Computed values

Formula & Space group & Method & Result & measured \\
\hline
ε-FeSi-type nickel monosilicide & - & PET-OMAD-S (machine-learned potential) & Hill shear modulus 40.57 GPa; E_Hill 113.3 GPa; elastic constant C11 223.5 GPa; elastic constant C12 161.5 GPa; elastic constant C44 48.55 GPa; VRH Poisson's ratio 0.396 & NiSi (Pnma): Young's modulus 132 GPa (average for polycrystalline thin film) \\
AuBiW2O8 & P-1 & DFT (PBEsol) & Hill shear modulus 39.92 GPa; E_Hill 104.9 GPa; VRH Poisson's ratio 0.314; polycrystalline longitudinal elastic wave velocity vl 4.045 km s⁻¹; transverse acoustic velocity vT in polycrystalline form 2.107 km s⁻¹ & - \\
Ru2W2CN & #6 & PET-OMat-S (machine-learned potential) & Hill shear modulus 134.8 GPa; E_Hill 351.5 GPa; VRH Poisson's ratio 0.303; polycrystalline longitudinal elastic wave velocity vl 5.836 km s⁻¹; transverse acoustic velocity vT in polycrystalline form 3.100 km s⁻¹; ΘD (elastic) 453.6 K & - \\
SrLi2S2 & #164 & PET-OMat-S (machine-learned potential) & Hill shear modulus 31.57 GPa; E_Hill 76.32 GPa; elastic constant C11 80.04 GPa; elastic constant C12 20.87 GPa; elastic constant C13 24.42 GPa; elastic constant C33 95.42 GPa & - \\